Simulation summary

Calculations on V2RhPt (P4/mmm) with r2SCAN yield a net spin moment of 0.00 μB/atom.
With r2SCAN, we obtain for Y2Co5Ga4 (Fmmm) an Y 4d projected DOS at the Fermi level (states/eV per Y atom) of 0.48, a Co 3d projected DOS at the Fermi level (states/eV per Co atom) of 0.45, a Ga 4s projected DOS at the Fermi level (states/eV per Ga atom) of 0.027 and a Ga 4p projected DOS at the Fermi level (states/eV per Ga atom) of 0.25.
Calculations on K2LiGeBr5 (Cmc2_1) with r2SCAN yield a band gap E_g neglecting spin-orbit coupling (r2SCAN) of 2.69 eV.
With r2SCAN, we obtain for TaVSi2As2 (P4mm) a total DOS at the Fermi energy calculated with SOC of 0.22 per eV per atom.
Calculations on Sr2Zn3Ge (Fmmm) with r2SCAN yield a position of the reflectivity dip of 440 nm and a reflectivity at the dip of 29 %.
Calculations on In3CrF6 (Fm-3m) with r2SCAN+U yield an electron DOS effective mass of 1.7 mₑ, a N_C (300 K) of 5.3e+19 cm⁻³, an energy difference from the first conduction band to the next with the same spin of 0.28 eV, a hole eff. mass of 2.7 mₑ, a m*_DOS,h of 5.5 mₑ and an effective density of states at the valence band edge at room temperature of 3.3e+20 cm⁻³.
With r2SCAN+U, we obtain for Na4CoO3 (Cc) a Néel temperature of 5.6 K, a mean-field ordering temperature of 17 K, a Curie-Weiss temperature θ_CW of -5.4 K, a spin-wave bandwidth of 4.3 meV, a spin-wave velocity along the fastest direction of 1.3 km/s and a slowest spin-wave velocity v_sw of 0.27 km/s.
Calculations on Ti4MoSe4 (I4/m) with r2SCAN yield a Mo quadrupolar coupling constant C_Q (absolute value) of 6.28 MHz, a Mo NQR frequency ν_NQR (highest line) of 1.88 MHz, a Se-site V_zz of 8.40 ×10²¹ V/m² and an asymmetry parameter η of the Se EFG tensor of 0.25.
Calculations on LaAgZnAs2 (P3m1) with HSE06 yield a calculated minimum vertical gap between the valence and conduction bands of 0.79 eV and a calculated E_g^SOC of 0.73 eV.
With r2SCAN, we obtain for Mo2RuB2 (Pnnm) a ħω_p (intraband, unscreened) of 3.62 eV, a minimum principal-axis bare plasma energy ħω_p,min of 2.91 eV, a −ε_1/ε_2 at 633 nm of 0.13, an opaque-surface solar absorptance α_sol of 36 %, a visible light transmittance of a 10 nm film of 16 % and a hyperbolic bandwidth of 0.00 eV.
With HSE06, we obtain for La2SeF4 (R-3m) a calculated E_g of 4.26 eV.
Calculations on NiTe6O13 (R-3) with r2SCAN+U shifted to the HSE06 gap yield an E_onset (direct absorption, α = 1/μm) of 4.25 eV, a calculated onset–gap separation (E_onset − E_gap) of 0.06 eV, an E_onset (direct absorption, α = 10/μm) of 4.34 eV, an absorption coefficient at 589 nm from direct transitions of 0.00 per μm and a η_max of an ideal 0.5 μm thick solar cell (direct transitions only) of 0.0 %.
Calculations on TiNbB4 (Immm) with r2SCAN yield a real part of the dielectric function at 633 nm of -6.4 and an imaginary part of the dielectric function at 633 nm of 16.
With r2SCAN, we obtain for CrRh4Ir (Cmmm) a magnetic polarization J of 0.14 T and a spin polarization at the Fermi level of 28 %.
With r2SCAN, we obtain for AgAsS2 (Cc) a splitting of the top two valence bands of 0.09 eV.
Calculations on Cs2ZrBr5Cl (I4mm) with r2SCAN+rVV10 yield an average net Bader charge per Cs atom of 0.86 e, an average net Bader charge per Zr atom of 2.31 e, an average net Bader charge per Br atom of -0.67 e and an average net Bader charge per Cl atom of -0.70 e.